When NiPt₂Ti₃Si₃ (Cm) is calculated with hybrid DFT (HSE06), the calculated bandgap is 1.4 eV. When ZrMoSi (Pnma) (+1% biaxial strain in the (100) plane) is calculated with DFT (r2SCAN), the calculated bandgap is 0.0 eV. We ran hybrid DFT (HSE06) on Al₅CoNbTi₃ (P4mm) and found that its calculated bandgap is 0.0 eV. When Fe₂CuAuO₄ (P6̄m2) (under biaxial strain of -2.4% in the (0001) plane) is calculated with SCAN+rVV10, the calculated bandgap is 0.0 eV. We ran hybrid DFT (HSE06) on Sn₃Ag₂In₂ (I4/mmm) and found that its calculated bandgap is 0.0 eV. We ran TPSSh on B₂Al₃AsSb₄ (Cm) and found that its calculated bandgap is 0.4 eV. We ran optB88-vdW on CCl₃F₃Si (C2/m) and found that its calculated bandgap is 5.5 eV. When Hf₂Al₂O₇ (C2/m) is calculated with GW (G0W0@HSE06), the calculated bandgap is 5.9 eV. When CrBaF₆ (R3̄m) (collinear AFM, moments changing sign from one (101̄0) plane to the next) is calculated with hybrid DFT (HSE06), the calculated bandgap is 3.2 eV. We ran HSE12+SOC on Ga₂NbV₂ (P4/mbm) (-0.8% [110] uniaxial strain) and found that its calculated bandgap is 0.0 eV. When InBi (indium bismuthide) (P4/nmm) (-2% [110] uniaxial strain) is calculated with r²SCAN+rVV10, the calculated bandgap is 0.0 eV. We ran r²SCAN+D3(BJ) on CO2 (Pbcn) (at 8 GPa) and found that its calculated bandgap is 7.6 eV. We ran BLYP+D3(BJ) on AlGaIn₂N₄ (Amm2) (+0.5% [100] uniaxial strain) and found that its calculated bandgap is 1.0 eV. When AgSr₅ (P4/mmm) (under biaxial strain of -1% in the (100) plane) is calculated with HISS, the calculated bandgap is 0.0 eV. When YCu2GeP (I4mm) is calculated with hybrid DFT (HSE06), the calculated bandgap is 0.0 eV. When Al₂CoFe (I4/mmm) is calculated with HISS, the calculated bandgap is 0.0 eV.